Simulation summary

We ran ωB97X-V on the post-reaction complex of the ligand exchange WHBr<sub>4</sub> + AlH<sub>3</sub> → WH<sub>2</sub>Br<sub>3</sub> + AlH<sub>2</sub>Br in the gas phase (S = 1/2) and found that its Al-Br bond distance (bond that forms during the reaction) is 2.27 Å and its Mayer bond order of the new Al–Br bond made by the reaction is 1.15.